Simulation summary

Calculations on a freestanding (-111)-oriented monoclinic ZrO2 (P21/c) thin film with a thickness of 5 cation layers (44 Å² surface cell, 6 H2O added to each of the top and bottom faces) with r2SCAN+rVV10 (remark: not checked against measurements; some molecules are loosely bound and turn easily; sensitive to the arrangement of H; the k-mesh can miss a band edge) yield an electron affinity (from the bulk band edge, mean of both faces) of 1.48 eV.

Calculations on a free-standing (112) film of 8 cation layers cut from tetragonal (P42/nmc) Hf0.5Zr0.5O2 (indexed on a 3.6 × 3.6 × 5.2 Å cell, Hf and Zr in alternate planes, with 3 HCl taken up on each face per 37 Å² cell) with one-shot HSE06 on r2SCAN+rVV10 orbitals and geometries (remark: not checked against measurements; it may have no barrier to the lower form; sensitive to the arrangement of H; only metastable; the k-mesh can miss a band edge) yield an electron affinity (from the bulk band edge, face with the higher vacuum level) of 3.70 eV and an electron affinity (from the bulk band edge, face with the lower vacuum level) of 3.55 eV.

Calculations on a free-standing (100) slab of antipolar orthorhombic (Pbca) HfO2 with 6 cation layers (Miller indices referred to a 10.0 × 5.2 × 5.0 Å cell, 2 NH3 adsorbed per 26 Å² surface cell on each side) with HSE06 on r2SCAN+rVV10 geometries (remark: not checked against measurements; the lowest empty level may be a vacuum state; sensitive to the arrangement of H; the k-mesh can miss a band edge) yield an electron affinity (mean of both faces) of 0.57 eV.